When Co2Ag [I4/mmm] is calculated with HSE, the density of states within about 0.2 eV of the Fermi level is 0.355 states/eV per atom, the spin polarisation near the Fermi level is -41.89 % and the largest spin moment on one atom is 2.026 μB.
When Zr2S3Se [No. 6] is calculated with rev-vdW-DF2, the energy of formation is -1.62 eV/atom.
We ran GGA-PBEsol on Fe3IrSi4 [R3] and found that its transverse speed of sound in a polycrystal is 3.599 km/s and its elastic Debye temperature is 531.2 K.
We ran r²SCAN on TaPtCoZn [No. 216] (remark: not the ground state) and found that its elastic Debye temperature is 307.3 K.
When CoBi2O6 [P-31m] is calculated with optPBE-vdW, the computed band gap is 0.00 eV.
We ran HSE on CuMnO2 [P-1] (+2% uniaxial strain along [100], other dimensions held) (remark: doubtful: two programs disagree under PBEsol) and found that its energy relative to the unstrained cell is 3.617 meV/atom.
When Ti5NbC2As2 [No. 38] is calculated with r²SCAN, the volume is 13.9 Å³/atom.
When Y4Si2SeS [No. 160] is calculated with SevenNet-0 (machine-learned potential), the lowest optical phonon at the zone centre (negative if imaginary) is 33.06 cm⁻¹.
We ran DFT-LDA on MnNiZn6 [No. 139] (external pressure of 6 GPa) and found that its computed band gap is 0.00 eV.
When C16H15 [No. 2] (external pressure of 2 GPa) is calculated with r2SCAN+D3(BJ), the computed band gap is 1.32 eV.
We ran PET-OMAD-S (machine-learned potential) on Be3HgS4 [No. 215] and found that its volume is 16.6 Å³/atom.
When Ca2MoSeO8 [No. 82] (+3.6% [110]/[001] shear strain) is calculated with HSE, the computed smallest direct gap is 5.554 eV, the energy relative to the unstrained cell is 1.637 meV/atom and the shear stress is 1.286 GPa.
When Sc4ZrO [No. 15] (+3% [100] uniaxial strain) is calculated with GGA-PBEsol, the density of states within about 0.4 eV of the Fermi level is 1.164 states/eV per atom, the energy relative to the unstrained cell is 6.296 meV/atom and the uniaxial stress, positive in tension is 3.506 GPa.
We ran HSE06+D3(BJ) on ScSe5 [No. 63] and found that its computed band gap is 0.00 eV.
When TiRhP [Pnma] is calculated with OFR2 (remark: doubtful: it includes the strain energy of another functional's geometry), the energy of formation is -1.17 eV/atom.
We ran r²SCAN on TiTa4 [No. 69] and found that its density of states within about 0.2 eV of the Fermi level is 1.471 states/eV per atom.